DFT results

YAuCuIn (space group No. 216), (110)-oriented surface, film thickness 9.5 Å; rMS-RPBEl (remark: doubtful: it includes the strain energy of another functional's geometry); surface energy γ 1.04 J m-2
Pd₂Cu₇Al₂Sn (space group No. 44); DFT-PBEsol; formation energy from the elements -0.27 eV atom⁻¹